First-principles data

ScAs3Te6 (space group R3m) | r2SCAN+D3(BJ) | directionally averaged hole effective mass (harmonic mean) 0.291 m₀
SrZn2F6 (space group P-31m) | DFT-PBEsol (remark: doubtful) | directionally averaged hole effective mass (harmonic mean) 4.887 m₀
monoclinic In2GaAlTe4 (space group C2, #5) | MN15-L | directionally averaged hole effective mass (harmonic mean) 0.619 m₀
tetragonal BeAg2SiS4 (space group I-42m, #121) | PBEsol+D3 | directionally averaged hole effective mass (harmonic mean) 1.145 m₀
rhombohedral Cd3Zn2Te5 (space group R3m, #160) | DFT-r2SCAN | directionally averaged hole effective mass (harmonic mean) 0.242 m₀
rhombohedral Pb4HgS5 (space group R-3m, #166) | DFT-r2SCAN | directionally averaged hole effective mass (harmonic mean) 0.355 m₀
tetragonal K2Ba2BiSb (space group P-4m2, #115), superlattice period 1 + 1 | DFT-PBEsol (remark: doubtful) | directionally averaged hole effective mass (harmonic mean) 1.092 m₀
monoclinic Ca4P2IBr (space group P2/m, #10) | DFT-PBEsol | directionally averaged hole effective mass (harmonic mean) 0.725 m₀ | shear modulus (VRH average) 22.85 GPa | Hill-averaged Young's modulus 56.91 GPa | VRH Poisson's ratio 0.245 | aggregate compressional wave velocity VP 4.581 km/s
trigonal Mg3Zn3S5Se (space group P3m1, #156) | AK13 | directionally averaged hole effective mass (harmonic mean) 0.587 m₀
orthorhombic Ga3B2P5 (space group Imm2, #44) | HISS | directionally averaged hole effective mass (harmonic mean) 0.355 m₀ | shear modulus (VRH average) 89.68 GPa | Hill-averaged Young's modulus 214.9 GPa | highest zone-center phonon frequency of the computed cell 738.6 1/cm | VRH Poisson's ratio 0.198 | calculated Vickers hardness (empirical relation) 13.54 GPa
trigonal Sr2CaMg6N6 (space group P-31m, #162) | LMBJ | directionally averaged hole effective mass (harmonic mean) 0.727 m₀
BaPb3S4 (space group Cmmm) | DFT-PBEsol (remark: doubtful) | directionally averaged hole effective mass (harmonic mean) 0.143 m₀